Calculated properties

Q: What does r²SCAN on r²SCAN+rVV10 geometries give for a surface Hf atom (bonded to 6 O, and to F of the adsorbate; 1.6 Å below the adsorbate-free surface's top heavy atom) beside reacted CF2 (split into CHF (with H from the slab, on O) and F (on Hf)) on hydroxyl-covered monoclinic HfO2(-111) with OH densities of 2.3 nm⁻² (terminal) and 2.3 nm⁻² (bridging) (surface concentration Γ = 0.76 nm⁻²) (remark: other products may be lower)?
A: The net Bader charge of the hafnium atom in the ground state is 2.67 e and the net Bader charge of the core-ionized hafnium atom, core-hole charge included is 2.83 e.